Simulation summary

[r2SCAN+rVV10] LaPdIn4 (Cmcm, #63): volume = 24 Å³ per atom